At the hybrid DFT (HSE06) level, Ga<sub>2</sub>N<sub>5</sub>Sc<sub>3</sub> (space group I-4m2) ((001) biaxial strain, ε = -1.2%) shows a calculated direct band gap of 3.108 eV.

According to SOGGA11, BiLaO<sub>4</sub> (space group C2/c) (uniaxial [010] strain of -0.5%) has a calculated direct band gap of 1.845 eV.

At the DFT (LDA) level, F<sub>6</sub>NO<sub>2</sub>P (space group C2/m) shows a calculated direct band gap of 3.482 eV.

According to GLLB-SC, a sheet of Bi<sub>2</sub>Te<sub>3</sub> has a calculated direct band gap of 2.007 eV.

When unstrained MgTiO3 (geikielite, R-3) is measured, the band gap is 3.7 eV. According to hybrid DFT (HSE06), geikielite (MgTiO3) (space group R-3) (-3% uniaxial strain along [0001]) has a calculated direct band gap of 5.385 eV, a ΔE vs. the undeformed cell of 7.773 meV/atom and a σ (uniaxial, tension positive) of -7.725 GPa.

According to PBEsol0, Al<sub>6</sub>O<sub>12</sub>Pb<sub>4</sub>Te (space group I-43m) has a calculated direct band gap of 3.832 eV.

At the hybrid DFT (HSE06) level, Ga<sub>2</sub>Sb<sub>2</sub>SeTe<sub>5</sub> (space group P1) (at the lattice parameters of Ga<sub>2</sub>Al<sub>2</sub>Te<sub>5</sub>Se) shows a calculated direct band gap of 1.144 eV.

According to hybrid DFT (HSE06), ClF<sub>5</sub>Rb<sub>3</sub>Rh (space group Cm) has a calculated direct band gap of 4.308 eV.

At the revTPSS level, MgPbSSe (space group R3m) (P = 2 GPa) (remark: doubtful: the gap is so narrow that the bands may be crossed or inverted) shows a calculated direct band gap of 0.980 eV.

Experimentally, CuInS2 (I-42d) has a band gap of 1.53 eV (bulk). At the MS2 level, CuAu-ordered CuInS<sub>2</sub> shows a calculated direct band gap of 0.166 eV.

According to DD-r2SCANH, GaVO4 (space group Pnc2) has a calculated direct band gap of 3.498 eV.

According to DFT (PBEsol), Pb<sub>5</sub>S<sub>2</sub>Se<sub>2</sub>Te (space group C2/m) (uniaxial [010] strain of -0.75%) has a calculated direct band gap of 0.148 eV.